Simulation summary

Within r2SCAN meta-GGA, FeOSe in P21/c (remark: may be too low, without LO-TO splitting) is found to have a highest phonon frequency of 414 cm-1.

CuNiGaF6 in P-31c was studied in r²SCAN+U (remark: may be too low, without LO-TO splitting), where its highest phonon frequency equals 514 cm-1.

TlNbOBr4 in C2 was studied in r²SCAN+rVV10, where its highest phonon frequency equals 915 cm-1, its highest longitudinal phonon frequency at gamma equals 785 cm-1, its mean phonon frequency equals 158 cm-1, its Debye temperature of the mean phonon frequency equals 303 K, its widest phonon gap equals 380 cm-1 and its zero point energy equals 29.4 meV/atom.

double perovskite Ca2InOsO6 was studied in r2SCAN meta-GGA, where its highest phonon frequency equals 754 cm-1, its mean phonon frequency equals 331 cm-1, its Debye temperature of the mean phonon frequency equals 635 K, its widest phonon gap equals 65 cm-1, its zero point energy equals 61.6 meV/atom and its isochoric specific heat at 298 K equals 0.411 J/(g K).

ZnBeSe2 in I-42d was studied in r2SCAN meta-GGA, where its highest phonon frequency equals 519 cm-1, its highest longitudinal phonon frequency at gamma equals 519 cm-1, its mean phonon frequency equals 235 cm-1, its Debye temperature of the mean phonon frequency equals 451 K, its widest phonon gap equals 192 cm-1 and its zero point energy equals 43.8 meV/atom.

HoCoC2 in Amm2 was studied in r2SCAN meta-GGA, where its highest phonon frequency equals 1330 cm-1, its mean phonon frequency equals 404 cm-1, its Debye temperature of the mean phonon frequency equals 776 K, its widest phonon gap equals 653 cm-1, its zero point energy equals 75.2 meV/atom and its isochoric specific heat at 298 K equals 0.296 J/(g K).

Within r²SCAN+U, gammas-Li2FeSiO4 is found to have a highest phonon frequency of 999 cm-1, a highest longitudinal phonon frequency at gamma of 999 cm-1, a mean phonon frequency of 449 cm-1, a Debye temperature of the mean phonon frequency of 861 K, a widest phonon gap of 175 cm-1 and a zero point energy of 83.5 meV/atom.

BaTeO4 in P21/c was studied in r2SCAN meta-GGA, where its highest phonon frequency equals 780 cm-1, its highest longitudinal phonon frequency at gamma equals 780 cm-1, its mean phonon frequency equals 349 cm-1, its Debye temperature of the mean phonon frequency equals 669 K, its widest phonon gap equals 60 cm-1 and its zero point energy equals 64.9 meV/atom.